{"compound": "monoclinic MoW₂S₆", "space_group": "Cm, monoclinic", "method": "PET-OMat-S+D3(BJ) (machine-learned potential)", "lowest zone-centre optic mode frequency (negative when imaginary) [cm-1]": 109.6}
{"compound": "MgTa2S6", "space_group": "C2/m", "method": "PBEsol", "lowest zone-centre optic mode frequency (negative when imaginary) [cm-1]": 50.31, "average ε∞": 7.030, "long-wavelength index of refraction (isotropic average)": 2.651}
{"compound": "orthorhombic SnInNi₂", "space_group": "Cmcm, orthorhombic", "method": "PBEsol", "lowest zone-centre optic mode frequency (negative when imaginary) [cm-1]": 39.50}
{"compound": "orthorhombic Bi₂OSe₂", "space_group": "Cmc2₁, orthorhombic", "method": "PBEsol", "lowest zone-centre optic mode frequency (negative when imaginary) [cm-1]": 37.25}
{"compound": "AuLiIn2O4", "space_group": "P-6m2", "system": "at 4 GPa", "method": "PBEsol", "lowest zone-centre optic mode frequency (negative when imaginary) [cm-1]": -158.4}
{"compound": "pyrite PdSe₂", "system": "under 16 GPa", "method": "PET-OMAD-S (machine-learned potential)", "lowest zone-centre optic mode frequency (negative when imaginary) [cm-1]": 50.06}
{"compound": "Cd4SSe3", "space_group": "R3m", "system": "-1% biaxial strain in the (0001) plane", "method": "PET-OMat-S (machine-learned potential)", "lowest zone-centre optic mode frequency (negative when imaginary) [cm-1]": 28.06}
{"compound": "Li6YLuAs4", "space_group": "C2/m", "system": "+3% biaxial strain in the (100) plane, other dimensions held", "method": "HSE06", "lowest zone-centre optic mode frequency (negative when imaginary) [cm-1]": 76.16}